Computed values

Crystal, Symmetry, System, Functional, Result
VTi2W3, P4/mmm, -, r2SCAN+SOC, volume 15.4 A^3/atom
cadmium mercury zinc sulfide Cd2HgZnS4, "Pmm2, no. 25", -, HSE06 hybrid DFT, computed electronic band gap 1.73 eV
W4GeSi7, "Pmm2, no. 25", -, DFT (PBEsol), DOS near E_F (about ±0.4 eV) 0.141 states/eV per atom; G_H 193.2 GPa; aggregate Young's modulus Y (VRH) 451.6 GPa; polycrystalline Poisson's ratio ν (Hill average) 0.169; longitudinal acoustic velocity (polycrystalline average) 6.873 km s⁻¹; polycrystalline transverse sound velocity 4.340 km s⁻¹
Li2Zn2AsP, "Cm, no. 8", +1.2% axial strain in the [100] direction, HSE06 hybrid DFT, computed electronic band gap 1.71 eV
MgAg2SiSe4, I-42m, -, BEEF-vdW, electron band mass 0.13 m_0
Rb2PdAsP, "P2_1/m, no. 11", -, rMS-RPBEl, formation energy per atom -0.51 eV per atom
GeTiO4, Cc, +2% biaxial strain in the (100) plane, DFT (PBEsol), computed electronic band gap 4.32 eV
intermetallic NiAl4, "R-3m, no. 166", -, SevenNet-l3i5 (machine-learned potential), lowest zone-center optical phonon frequency (negative if imaginary) 71.96 cm^-1